Formula, Space group, System, Functional, Theoretical minimum direct energy gap [eV], lab value
ordered Sc0.5In0.5N, No. 156, "-3% biaxial strain in (0001), no Poisson relaxation", WC, 1.622, -
beryllium chloride, No. 164, +1.6% axial strain in the [1-100] direction, WC, 6.163, -
ordered ZnS0.875Se0.125, No. 156, -, LDA, 1.533, -
YGa2N3, No. 156, -, PBE, 1.309, -
BiNbS2Se2, -, "ultrathin sheet, biaxially strained in plane by +4.5%", revPBE, 1.104, -
ScBi2GaO6, No. 148, -1% biaxial strain parallel to (0001), PBEsol, 2.637, -
RbPb2Cl5, No. 140, at 3 GPa, r2SCAN0, 5.697, "RbPb2Cl5 (monoclinic, P21/c) at ambient pressure: band gap = 4.83 eV"
CaMg2As2, No. 164, -, PBE, 1.541, -